* AgTa2Te4 (#6): r2SCAN+rVV10 heat of formation -0.34 eV atom⁻¹
* MgPt3O8 (#166): r2SCAN+rVV10 position of the reflectivity dip 620 nm, reflectivity at the dip 16 %
* FeCr2IrO8 (#65): r2SCAN+U D(E_F) 0.43 per eV per atom
* C15H15NO3S (P-1): r2SCAN+rVV10 electron band mass 6.60 m₀
* TiIrPt2 (#123): DFT-r2SCAN imaginary dielectric function ε_2 (interband only) at 0.5 eV 9.8, imaginary dielectric function ε_2 (interband only) at 0.75 eV 26, imaginary dielectric function ε_2 (interband only) at 1 eV 40, imaginary dielectric function ε_2 (interband only) at 1.25 eV 36, imaginary dielectric function ε_2 (interband only) at 1.5 eV 26, imaginary dielectric function ε_2 (interband only) at 2 eV 46
* LaZn2GaGe (#44): DFT-r2SCAN mean atoms-in-molecules (AIM) basin volume for La 22.8 Å^3, mean atoms-in-molecules (AIM) basin volume for Zn 16.9 Å^3, mean atoms-in-molecules (AIM) basin volume for Ga 18.5 Å^3, mean atoms-in-molecules (AIM) basin volume for Ge 22.9 Å^3
* GaRhO3 (Cmc21): r2SCAN+rVV10 V_zz(Ga) 12.5 ×10²¹ V/m², EFG asymmetry parameter η at the Ga site 0.12, magnitude of C_Q(Ga) 51.6 MHz, Ga NQR frequency ν_NQR (highest line) 25.9 MHz, V_zz(Rh) -5.47 ×10²¹ V/m², EFG asymmetry parameter η at the Rh site 0.20
* BaPd4Ge4 (I4/m): DFT-r2SCAN B_0 92 GPa